Computed values

An O atom (bonded to 1 Ga and 2 Zn at 1.79 to 1.96 Å) in low-density non-crystalline InGaZnO₄ (mass density 5.24 g/cm³) (defect-free, melt-quenched sample 1) was studied in DFT (r2SCAN) (remark: such values missed their lab check; a learned potential made the glass; the sign means little, as η is near 1), where its ¹⁷O C_Q equals 4.73 MHz and its electric-field-gradient (EFG) asymmetry η equals 0.99.
The reaction O-SiMe2(NMe2)* + OH → O-SiMe(NMe2)(CH2)* + H2O (hydrogen abstraction by a radical; following O-H* + SiMe2(NMe2)2 → O-SiMe2(NMe2)* + HNMe2; the grafted Si is bonded to one O of the surface) on α-cristobalite SiO₂(101) terminated by 4.9 non-geminal single silanol groups per nm² (1.63 nm² supercell) was studied in ωB97M-V//r2SCAN+rVV10 (remark: not checked against measurements; no saddle was found), where its overall barrier height, largest energy difference between any state and a later, higher one, counting desorption equals 0.14 eV.